Computed values

With scalar-relativistic r2SCAN, we obtain for a free pair of neutral beryllium and aluminum atoms (lowest electronic state found) a highest occupied one-electron energy level at an internuclear separation of 2 Å of -4.39 eV and a highest occupied one-electron energy level at an internuclear separation of 2.2 Å of -4.13 eV.

Calculations on Mg on Ga's site next to N on O's site in beta-Ga2O3 (C2/m) (in its lowest form at each charge) with hybrid DFT (HSE06) (remark: the supercell may bias an open shell's anisotropy; not checked against measurements) yield an E_f(strained) − E_f(unstrained) for q = +3 at EF = E_VBM, hydrostatic ΔV/V0 = -1.5% of 207 meV, an E_f(strained) − E_f(unstrained) for q = +3 at EF = E_VBM, hydrostatic ΔV/V0 = +1.5% of -217 meV, a ΔE_form (-2% biaxial strain, (001) plane, q = +3, EF at VBM) of 164 meV, a ΔE_form (+2% biaxial strain, (001) plane, q = +3, EF at VBM) of 103 meV, a change in defect formation energy at -1% strain under uniaxial stress along [100], charge state +3, Fermi level at the VBM of -56 meV and a change in defect formation energy at +1% strain under uniaxial stress along [100], charge state +3, Fermi level at the VBM of 61 meV.

With r2SCAN-D4//ωB97X-D3(BJ), we obtain for the gas-phase dissociative electron attachment e⁻ + InF3 → InF2 + F⁻ (remark: not checked against measurements) a reaction threshold energy from thermochemistry at 0 K of 0.99 eV.

Calculations on one H2 molecule in amorphous Nb2O5 (at one cell's lowest site, centred 2.62 Å from the nearest atom of the undisturbed glass, closest contact H to O 2.45 Å, at rest) with r2SCAN+rVV10 (remark: a learned potential made the glass) yield an overall charge on the molecule by Bader partitioning of 0.02 e, a guest molecule bond length of 0.754 Å, a maximum atomic displacement of the glass of 0.07 Å and a ΔE_strain of the amorphous host of 0.03 eV.

Calculations on the C-doped Σ17(530)[001] symmetric tilt grain boundary in bcc Mo (interstitial, 3.46 solute atoms per nm²) with r2SCAN + Landauer transport (remark: this method missed its lab check on pure metals' clean boundaries; the solute changed the boundary's structure; may not be converged) yield an added area-specific resistance vs. the undoped boundary of -0.030 fΩ m², an ASR (area-specific resistance) of 0.831 fΩ m², a R̄ of 49.9 % and an areal Landauer conductance of 0.6009 ×10¹⁵ S/m².

With transition-state theory on rev-vdW-DF2//r2SCAN+rVV10, we obtain for the reaction Mo(C6H6)2 → Mo(C6H6)* + C6H6 on non-crystalline HfO2 with 6.7 surface OH groups per square nanometer (1.19 nm² cell, gas at 10 Pa) (remark: this method missed its lab check on sticking probabilities; a lower path may exist; one patch of a glass that a learned potential made; the saddle covers only part of the step; the saddle may be that of another motion) an Arrhenius activation energy of the reaction from the adsorbed state at 250 °C of 1.58 eV, a log10 k_fwd (k_fwd in s⁻¹, adsorbed reactant) at 250 °C of -2.5 and a log10(k_−1/s⁻¹) for the reverse step at 250 °C of 10.6.

With DFT (r2SCAN), we obtain for Al on Si's site in a stack of amorphous SiO2 between W(110) electrodes with 1.8 more O per nm² (3.0 Å from the electrode's outer plane at interface 1, in the amorphous SiO2, at a site bonded to 4 O, 8.8×10¹³ per cm²) (remark: one site in one model; includes another atom's leaving its site; includes a wider rearrangement of the stack; another form of the defect shifts it differently; only its sign was checked against measurements) a ΔΦe, positive for increasing effective work function of 0.37 eV.

Calculations on the etch step *RuO2F + *F → RuO2F2(g) (the Ru is an adatom, and takes F from the terrace) on Ru(0001) with 4.0 F per nm² on its terrace (1.01 nm² cell) with rev-vdW-DF2//r2SCAN+rVV10 (remark: not checked against measurements; a higher saddle may lie on the way; the path was followed in a higher electronic state) yield an effective barrier including desorption, defined as the largest rise from any state to a later state of 4.98 eV.

With r2SCAN+rVV10, we obtain for the reaction Mg-O + HF → Mg-F + H-O of one molecule with one Mg-O bond in amorphous phase of MgSiO3 (at one 2.35 Å bond picked as typical, with the attacked Mg bonded to 6 O, and the leaving O to 1 Si and 3 Mg at angles of 79°, 113° and 126° to the bond, in the product) (remark: a learned potential made the glass; other bonds change too; the molecule falls apart with no barrier) a Mg–O distance (attacked atom to leaving atom) of 3.17 Å, a Mg–F distance (attacked atom to the molecule's F) of 2.01 Å, an internuclear distance r from the transferred H to the F of the attacking molecule of 3.33 Å and an O···H distance (leaving atom to transferred atom) of 0.97 Å.

Calculations on breakdown of SiH3SiH2 already adsorbed on copper (111) into SiH3* and SiH2* with harmonic transition-state theory on optB88-vdW//rev-vdW-DF2 (remark: the same calculation in rev-vdW-DF2 missed its lab check on barriers) yield a lg(k_fwd/s⁻¹) at 200 °C of 11.4, a lg(k_fwd/s⁻¹) at 300 °C of 11.7, a lg(k_fwd/s⁻¹) at 400 °C of 11.9 and a base-10 logarithm of the per-site reverse rate constant in s⁻¹ at 300 °C and unit coverages of 11.2.

Calculations on the reaction Hf(NEtMe)4 → C12H31HfN4* + H* (by C-H scission; Hf(NEtMe)4 = tetrakis(ethylmethylamido)hafnium) at a full inhibitor layer of butanal (bound by butanal → C4H7O* + ½ H2; 4.0 per nm²), less one molecule per cell, on pristine W(110) (1.48 nm² cell, gas at 10 Pa) with transition-state theory on optB88-vdW//r2SCAN+rVV10 (remark: not checked against measurements; a product has no bond to the surface, and might desorb; assumes that the H is carried off; with estimated vibrations) yield a lg(r_net / s⁻¹) per site, competing pathways excluded, T = 150 °C of -0.3, a lg(r_net / s⁻¹) per site, competing pathways excluded, T = 250 °C of -1.6 and a lg(r_net / s⁻¹) per site, competing pathways excluded, T = 350 °C of -2.5.

With r2SCAN + Landauer transport, we obtain for Ru on Ti sites of the (011) twin boundary in the C54 polymorph of TiSi2 (0.88 solute atoms per nm², with a the shortest axis and c the longest) (remark: this method missed its lab check on pure metals' clean boundaries; the solute hardly binds there; the solute's site lies off the boundary plane; may not be converged) an added area-specific resistance vs. the undoped boundary of 0.39 fΩ m², an ASR (area-specific resistance) of 1.22 fΩ m², a R̄ of 42.7 % and an areal Landauer conductance of 0.3509 ×10¹⁵ S/m².